platinum tin sulfide (PtSnS4) (P2/m), mobile holes (h⁺); HSE06 + spin-orbit coupling; peak τ-scaled power factor σS²/τ at 300 K: 8.7 ×10¹⁰ W/(m K² s); peak τ-scaled power factor σS²/τ at 600 K: 20 ×10¹⁰ W/(m K² s); peak τ-scaled power factor σS²/τ at 900 K: 35 ×10¹⁰ W/(m K² s)
L-LiTa3O8; r²SCAN; low-frequency dielectric constant: 28
PbCl2-type BaF2, conduction electrons; r²SCAN + spin-orbit coupling; Seebeck coefficient S at T = 300 K and doping concentration 1e+18 cm⁻³: -462 uV/K; Seebeck coefficient S at T = 300 K and doping concentration 1e+19 cm⁻³: -267 uV/K; Seebeck coefficient S at T = 300 K and doping concentration 1e+20 cm⁻³: -101 uV/K; Seebeck coefficient S at T = 300 K and doping concentration 1e+21 cm⁻³: -33 uV/K
barium nickel oxide (Ba3NiO4) (R-3); r²SCAN+U; high-frequency edge of the phonon DOS: 605 1/cm; zone-center wavenumber νLO of the highest longitudinal mode: 605 1/cm; mean phonon frequency: 212 1/cm; first-moment Debye temperature: 407 K; maximum phonon gap: 174 1/cm; zero-point vibrational energy: 39.4 meV atom⁻¹
BaBiBS4 (C2/m), conduction electrons; HSE06 + spin-orbit coupling; Seebeck coefficient S at T = 300 K and doping concentration 1e+18 cm⁻³: -639 uV/K; Seebeck coefficient S at T = 300 K and doping concentration 1e+19 cm⁻³: -441 uV/K; Seebeck coefficient S at T = 300 K and doping concentration 1e+20 cm⁻³: -242 uV/K; Seebeck coefficient S at T = 300 K and doping concentration 1e+21 cm⁻³: -71 uV/K
BiInS3 (Pnma), holes; r²SCAN + spin-orbit coupling; Seebeck coefficient S at T = 600 K and doping concentration 1e+18 cm⁻³: 770 uV/K; Seebeck coefficient S at T = 600 K and doping concentration 1e+19 cm⁻³: 572 uV/K; Seebeck coefficient S at T = 600 K and doping concentration 1e+20 cm⁻³: 375 uV/K; Seebeck coefficient S at T = 600 K and doping concentration 1e+21 cm⁻³: 188 uV/K
barium thulium iron oxide (BaTmFe4O7) (P21); r²SCAN+U and HSE06; low-frequency dielectric constant: 15
barium tin oxide (Ba3Sn2O7) (Cmmm); r²SCAN and r²SCAN+rVV10; low-frequency dielectric constant: 20